1. rhombohedral intermetallic Sc$_4$Pt$_3$Ag (space group R$\bar{3}$m, rhombohedral), neutral Pt vacancy (VPt) (14-fold site), 32-atom supercell: PBEsol electronic DOS in a window of about ±0.4 eV centered on the Fermi energy 0.725 states/eV per atom
2. Al$_{2}$In$_{2}$CaSrTe$_{8}$ (space group P422): PBEsol volume 32.9 Å³ per atom
3. tetragonal Zr$_2$Cu$_2$GeSiSb$_2$ (space group P$\bar{4}$m2, tetragonal), neutral Si vacancy (VSi), 32-atom supercell: r²SCAN electronic DOS in a window of about ±0.4 eV centered on the Fermi energy 0.242 states/eV per atom
4. Co3N (space group P6322), S substituting for N, 1 in 6: r²SCAN energy of substitution 0.61 eV
5. tetragonal intermetallic FeRhNi$_2$ (space group I4/mmm, tetragonal): r²SCAN calculated electronic band gap 0.00 eV
6. tetragonal intermetallic MnPd$_3$Zn$_4$ (space group P4/mmm, tetragonal): r²SCAN electronic DOS in a window of about ±0.4 eV centered on the Fermi energy 0.390 states/eV per atom, spin polarisation in the vicinity of the Fermi level -19.01 %, maximum local spin moment 3.845 μB
7. hexagonal intermetallic Ta$_2$PtAl$_3$ (space group P6$_3$/mmc, hexagonal): BEEF-vdW reflectance at 589 nm 49.93 %, index of refraction n for 589 nm light 3.682, absorption index k at 589 nm 2.738, index of refraction n for 193 nm light 1.935, absorption index k at 193 nm 2.626
8. In2GaSb3 (space group C2/m): TM electronic DOS in a window of about ±0.4 eV centered on the Fermi energy 0.361 states/eV per atom
9. hexagonal magnesium monoxide(11$\bar{2}$0) surface (space group P6$_3$mc, hexagonal), thickness t = 8.1 Å: MACE-MPA-0 (machine-learned potential) specific surface energy 1.37 J/m^2 [experiment: MgO (Fm-3m): mean surface energy = 1.2 J/m² (approximate)]
10. monoclinic intermetallic WAl$_4$ (space group Cm, monoclinic), Sn substitutional on Al (SnAl) (site 2 of 7), on 1 of 24 sublattice sites: optB88-vdW (remark: doubtful: it includes the strain energy of another functional's geometry) energy of substitution 1.21 eV
11. trigonal intermetallic La$_2$PdAl$_6$ (space group P$\bar{3}$m1, trigonal): r2SCAN+SOC electronic DOS in a window of about ±0.2 eV centered on the Fermi energy 0.556 states/eV per atom
12. rhombohedral ordered In$_{0.375}$Al$_{0.625}$P (space group R3m, rhombohedral), Ti substitutional on Al (TiAl) (site 4 of 5), on 1 of 20 sublattice sites: r2SCAN+rVV10 calculated largest eigenvalue gap in the neighborhood of the Fermi level 0.640 eV, calculated energy of the lowest unoccupied state relative to the highest occupied state 0.000 eV
13. D03 triiron silicide, vanadium substitutional on Si, on 1 of 8 sublattice sites: PBEsol (remark: doubtful) electronic DOS in a window of about ±0.4 eV centered on the Fermi energy 0.909 states/eV per atom, spin polarisation in the vicinity of the Fermi level 19.05 %, total spin magnetic moment of the cell 37.24 μB, maximum local spin moment 2.515 μB
14. cubic Mg$_3$SiTe (space group Pm$\bar{3}$m, cubic): r²SCAN volume 25.3 Å³ per atom
15. Y2ScC (space group C2/c): PBEsol (remark: doubtful: it relaxed to a cell whose proportions differ from the given one's by over 8%) formation energy from the elements -0.21 eV per atom
16. tetragonal magnesium monosulfide(100) surface (space group P4$_2$/mnm, tetragonal), thickness t = 10.2 Å: LDA VBM depth below vacuum 6.70 eV